Calculated properties

Formula  Space group  Case  Method  Change in volume [%]
LaAgOSe  I41md  at 6 GPa  PBEsol  -6.488
Sc₃Si₂N₃O₄  I-4m2, No. 119  at 10 GPa  r2SCAN  -3.611
MgSnSeTe  P-6m2  at 0.5 GPa  r2SCAN+rVV10  -1.758
ReAsF  P-6m2, No. 187  at 1 GPa  PBE+D3(BJ)  -1.268